Simulation summary

compound & space group & system & method & remark & result \\
\hline
a free-standing (100) film of 6 cation layers cut from polar orthorhombic (Pca21) Hf0.5Zr0.5O2 & - & polar axis c, Hf and Zr in alternate planes, 1×2 cell, bare, doped with 1 Sr for Hf and 1 O vacancy per 51 Å² cell, dopants in the outermost cation layer at the face with the lower vacuum level before doping & one-shot HSE06 on r2SCAN+rVV10 orbitals and geometries & not checked against measurements; the k-mesh can miss a band edge & ionisation energy (face with the higher vacuum level before doping) 8.36 eV; ionisation energy (face with the lower vacuum level before doping) 6.99 eV; electron affinity (face with the higher vacuum level before doping) 3.37 eV; electron affinity (face with the lower vacuum level before doping) 1.99 eV; computed E_g (counting any surface states) 5.0 eV \\
otherwise H-passivated Si(001)-2×1 surface with rebonded SB steps & - & reaction AsH2C(CH3)3(g) → AsHC(CH3)3* + H* (dissociative adsorption) at the two atoms of the upper terrace's last dimer (bare Si and bare Si), lateral cell area of 4.73 nm² & transition-state theory on HSE06-D3(BJ)//r2SCAN+rVV10 & r2SCAN+rVV10 missed its lab check on barriers & log10 of the rate coefficient in s⁻¹ for crossing the barrier out of the adsorbed state at 400 °C 9.2; log10 of the rate coefficient in s⁻¹ for crossing the barrier out of the adsorbed state at 600 °C 10.1; log10 of the rate coefficient in s⁻¹ for crossing the barrier out of the adsorbed state at 800 °C 10.6; log10 of the rate coefficient in s⁻¹ for crossing the barrier out of the adsorbed state at 1000 °C 11.0 \\
a-InGaZnO4 model prepared by cooling at 270 K/ps & - & O atom (bonded to 1 In and 3 Zn; to 1 In, 1 Ga and 2 Zn without the defect; 2.66 Å from the defect) at interstitial H (charge -1; as H on metal; nearest metals Ga at 1.6 Å, Zn at 2.5 Å, Zn at 2.8 Å, Ga at 3.1 Å and Ga at 3.2 Å) & LAK on r2SCAN geometries & such values missed their lab check; a learned potential made the glass; usually not the lowest form at this charge & C_Q(¹⁷O) 1.60 MHz \\
a-InGaZnO (In:Ga:Zn = 1:2:1) & - & In atom (neighbours O at 2.08, 2.08, 2.14, 2.19 and 2.20 Å; nearest metal Ga at 3.23 Å), quenched structure 3, no defects & r2SCAN ΔSCF & not checked against measurements; a learned potential made the glass & ΔE_B(In 3d) with respect to the pristine-film In average 0.36 eV \\
borosilicate glass (BSG) with 4 B atoms per 15 Si atoms (Si30B8O72 cell) & - & reaction Si-O + HF → Si-F + H-O of one molecule with one Si-O bond, scission of a representative 1.61 Å bond, with 4 O around the attacked silicon and 2 Si subtending 148° at the leaving oxygen & rev-vdW-DF2 on r2SCAN+rVV10 geometries & the same calculation in r2SCAN+rVV10 missed its lab check on reaction energies; the glass is a bond-switching model & reaction energy relative to the gas-phase molecule and the pristine glass (negative = exothermic) 0.28 eV \\
(2×2)-O/Ru(0001) (0.25 ML, hcp hollow) & - & S atom (bonded to 3 Ru of the surface) of reacted COS (split into CO (on Ru) and S (on Ru)), adsorbed at a surface density of 0.99 × 10¹⁴ per cm² & PBEsol ΔSCF on r2SCAN+rVV10 geometries & not checked against measurements; other products may be lower & S 2p3/2 core-level shift (CLS) from S bound to C in gas-phase COS after conversion to the vacuum scale by adding the adsorbate-free surface's work function -3.78 eV \\
α-cristobalite SiO2(101) surface with 4.9 single silanol groups per nm² & - & surface O atom (bonded to Si, and to Hf of the adsorbate; 0.4 Å below the adsorbate-free surface's top heavy atom) beside the adsorbed product of the step O-Hf(C5H5)(NMe2)2* + H2O → O-Hf(NMe2)2(OH)* + CpH (earlier: HfCp(NMe2)3 binds at O-H and loses NMe2 as HNMe2), adsorbed at a surface density of 0.61 × 10¹⁴ per cm² & HSE06 ΔSCF on r2SCAN+rVV10 geometries & its lab check passed, but had no case like this; the product may have lower forms & O 1s core ionization energy (relative to the vacuum level of the surface with no adsorbate, calibrated using one experimental peak) 536.92 eV; oxygen 1s core-electron binding energy shift (ΔCEBE) from the same level in the substrate -1.03 eV \\
fluorinated monoclinic HfO2(001), with 7.6 bridging F per nm² & - & recoil ejection of O from the surface, one trajectory with 10.74 eV imparted along the outward normal to O lying 0.21 Å below the uppermost atom and held to the surface by 2 O-Hf bonds, 1.06 nm² surface cell at 0 K & r2SCAN molecular dynamics & - & sphere-integrated magnetic moment on the O after 65.53 fs 1.35 μ_B \\
gas-phase DI channel e⁻ + RhHF2 → 2e⁻ + RhF2⁺ + H & - & - & r2SCAN-D4//ωB97X-D3(BJ) & not checked against measurements & thermochemical reaction threshold ΔE(0 K) 12.90 eV \\
SnRhZr & #189 & geometry optimized at the r²SCAN level & PBEsol & - & ρλ along the a axis at constant λ 219 ×10⁻¹⁶ Ω m²; ρ₀λ product along c (constant mean free path approximation) 13.1 ×10⁻¹⁶ Ω m²; ρλ (constant λ, from direction-averaged σ) 35.1 ×10⁻¹⁶ Ω m² \\
Ru_1 on clean TiN(100) & - & - & r2SCAN+rVV10 & - & shortest distance to an N atom at the transition state of the lowest-barrier hop 2.19 Å; height above the topmost atom of the clean surface at the saddle point of the lowest-barrier hop 1.57 Å; Bader charge at the saddle point for the most favorable hop -0.15 e; abs(m_s) of the adatom from Hirshfeld partitioning, saddle point of the lowest-barrier hop 0.52 μ_B \\
pyridine on clean Pt(111) & - & adsorbed as the whole molecule, 0.94 per square nanometre & r2SCAN+rVV10 & - & slab deformation energy 0.45 eV; adsorbate contribution to the deformation energy 1.27 eV; interaction energy of the deformed adsorbate and surface -3.81 eV; E_ads,nl (nonlocal dispersion part of the adsorption energy) -0.71 eV \\
gas-phase reaction RuCpEt(CO)2 + NH3 → RuEt(NH2)(CO)2 + CpH & - & - & transition-state theory on ωB97M-V & not checked against measurements; the saddle lies below the separated products; the barrier from the reactants' complex may be much higher & log10 k_eff (s⁻¹) per molecule at 100 Pa co-reactant pressure and 200 °C -17.5; log10 k_eff (s⁻¹) per molecule at 100 Pa co-reactant pressure and 300 °C -14.0; log10 k_eff (s⁻¹) per molecule at 100 Pa co-reactant pressure and 400 °C -11.6 \\
[Ru(H2O)6]^3+ + HO2^- <=> [Ru(HO2)(H2O)5]^2+ + H2O (aqueous) & - & ligand, in any protonation state: peroxide & PBE0-D3(BJ)/SMD//B3LYP-D4 with 12 explicit outer waters & the same calculation in ωB97M-V/SMD missed its lab check; the method's mean absolute error on like measurements is 2.2 log units & log10 of the association constant at 25 °C 14.0 \\
layered hexagonal phase of ZnO with a beryllium cation fraction of 4.17%, constrained to stay flat & - & σ = 0, single SQS configuration, Zn46Be2O48 & r2SCAN+rVV10 & not checked against measurements & E − E_wz 128.1 meV per formula unit \\
an isolated pair of neutral He and Cs atoms & - & lowest electronic state found, spin-unrestricted & scalar-relativistic r2SCAN & - & N↑ − N↓ at 0.45 Å separation 1; N↑ − N↓ at 0.5 Å separation 1; N↑ − N↓ at 0.6 Å separation 1; N↑ − N↓ at 0.7 Å separation 1; N↑ − N↓ at 0.8 Å separation 1; N↑ − N↓ at 0.9 Å separation 1 \\
gas-phase fragmentation SbOCl3⁺ → SbOCl2⁺ + Cl with rearrangement of the fragment ion & - & - & ωB97M-V//ωB97X-D3(BJ) & not checked against measurements & dissociation energy at 0 K 1.70 eV \\
second transition state in the aqueous oxidation of the Si-Ge bond of Si(OH)3-GeH3 (a cluster model of SiGe) by HO2⁻ & - & 3 further explicit waters, etchant at 1 mol/L, multistep oxidation; at this point: Ge-O forms, Si-Ge breaks, O-O breaks and H transfer & ωB97M-V/SMD//B3LYP-D4 & - & bond order (Wiberg) of the Si–Ge linkage to the departing fragment 0.55; net atomic charge of the silicon centre from intrinsic atomic orbitals 1.68 e; IAO charge q(Ge) of the leaving atom 0.04 e \\
a-InGaZnO (In:Ga:Zn = 4:2:3) & - & O vacancy (charge +1; the missing O was bonded to 3 In and 1 Zn; nearest metals Zn at 2.0 Å, In at 2.1 Å, In at 2.6 Å, In at 3.1 Å and Zn at 3.6 Å) & HSE06 & not checked against measurements; a learned potential made the glass; it may ionize in a larger cell & excess energy over the mean of the next higher and next lower charge states (positive means never the ground state) 0.98 eV \\
m-ZrO2 & - & N(O) defect, 4e Wyckoff site with mixed coordination by zirconium (3) and oxygen (1), ⟨d⟩ = 2.21 Å over all neighbours & HSE06 & - & closest nitrogen–oxygen distance, charge state +2 1.37 Å; off-centre displacement of the N atom at charge +2 0.70 Å; closest nitrogen–oxygen distance, charge state +1 1.48 Å; off-centre displacement of the N atom at charge +1 0.59 Å; closest nitrogen–zirconium distance, charge state 0 2.13 Å; off-centre displacement of the N atom at charge 0 0.04 Å \\
3C-SiC & #216 & B(C) defect, 3C polytype, charge +1, spin 1, about C3v symmetry, nucleus: C with 4 Si at 1.88 to 1.90 Å, 3.09 Å from the atom with the most spin, mean of 6 alike & HSE06 & the ground state is unsure & ¹³C hyperfine A-tensor eigenvalue closest to zero 1.35 MHz; middle principal component of the carbon-13 HFC tensor (ordered by magnitude) 2.73 MHz; A(¹³C) principal value (largest in magnitude) 14.2 MHz; core-polarization contribution to the ¹³C isotropic hyperfine coupling constant -5.04 MHz \\
gaseous AsFBr & - & name: bromofluoroarsenic & ωB97X-D3(BJ) & - & Hirshfeld partial charge on arsenic 0.30 e; Hirshfeld partial charge on fluorine -0.20 e; Hirshfeld partial charge on bromine -0.10 e; Hirshfeld spin population ρ_spin(As) 0.82; Hirshfeld spin population ρ_spin(F) 0.07; Hirshfeld spin population ρ_spin(Br) 0.11 \\
an O vacancy with added 2 H near the interface of monoclinic HfO2(001) on amorphous SiO2 & - & 1.5 Å into the monoclinic HfO2 from interface 1 & HSE06 & one site in one model; the passivant doesn't stay bonded at the defect; includes a wider rearrangement of the stack; its depth differs with its charge; not checked against measurements & binding energy (positive if bound) relative to 2 separate atoms of interstitial H 4.7 Å into the monoclinic HfO2 (Fermi level at the VBM of monoclinic HfO2) 0.80 eV \\
MoP & P-6m2 & H trapped at a vacancy of Mo, H next to 2 Mo, including the vacancy's formation, H taken from H2 gas, removed Mo referred to the pure element & PBEsol on rescaled r2SCAN geometries & not checked against measurements & solution energy E_sol excluding zero-point energy 2.29 eV; solution energy including r2SCAN zero-point energy 2.35 eV \\